First-principles data

formula; symmetry; system; method; theoretical band gap [eV]; measured
BiCuOSe; P4/nmm, no. 129; -; WC; 0.3; band gap = 0.8 eV (ZrSiCuAs type, indirect)
orthorhombic tridymite (O2Si); C222_1, no. 20; (110) slab, 13.1 Å film; HSE06@PBE; 3.6; bulk O2Si (phase not stated): band gap = 9.0 eV (indirect)
4H-Ge; -; (0001) slab, 13.1 Å film, hydrogen-capped; vdW-DF-C09; 0.3; -
CoCu2; P-3m1, no. 164; -; GGA-PBE; 0.0; -